Simulation summary

We ran HSE12s on rhombohedral BaRh2Sn [No. 166] (uniaxial strain ε = +0.75% along [0001]) and found that its calculated band gap E_g is 0.00 eV.

We ran HSE06 on rhombohedral GePd2SiTi2 [No. 160] and found that its calculated band gap E_g is 1.05 eV.

When Mg2HfPt3 [P4/mmm] is calculated with optB86b-vdW, the calculated band gap E_g is 0.00 eV.

We ran TM on tetragonal AlGa2P3 [No. 119] ((001)-plane biaxial strain: +0.75%) and found that its calculated band gap E_g is 1.45 eV.

We ran DD-r²SCANH on orthorhombic At3Lu [No. 63] (lattice parameters set to LaAt3 values) and found that its calculated band gap E_g is 2.56 eV.

When orthorhombic FH2K3 [No. 71] (under an applied pressure of 4.5 GPa) is calculated with DD-PBE0, the calculated band gap E_g is 7.15 eV.

When monoclinic AgGa4InSSe4Te3 [No. 8] is calculated with HSE06, the calculated band gap E_g is 1.38 eV.

We ran WC on monoclinic AuI2Tl [No. 12] (uniaxial strain ε = +1% along [001]) and found that its calculated band gap E_g is 1.73 eV.

When tetragonal AlEuSr2 [No. 99] is calculated with HISS, the calculated band gap E_g is 0.00 eV.

When VRh [Pm-3m] is calculated with PBEsol+DMFT, the calculated band gap E_g is 0.00 eV.

We ran mBJ on CdHgS2 [P3m1] (1 + 1 superlattice) and found that its calculated band gap E_g is 1.43 eV.

We ran revPBE0 on monoclinic CrF5Li2O [No. 8] and found that its calculated band gap E_g is 5.15 eV.